Computed values

Q: What does DFT-r2SCAN give for Hf4NbC5 (space group I4/mmm)?
A: The formation energy is -1.00 eV per atom.

Q: What does DFT-r2SCAN give for orthorhombic TiSnO$_4$ (space group Pmn2$_1$, No. 31)?
A: The formation energy is -2.57 eV per atom.

Q: What does r2SCAN+D4 give for tetragonal Zr$_2$GeAsTe$_2$ (space group P$\bar{4}$m2, No. 115)?
A: The formation energy is -0.97 eV per atom.

Q: What does r2SCAN+D4 give for Bi2Ge3Se6 (space group R3m)?
A: The formation energy is -0.26 eV per atom.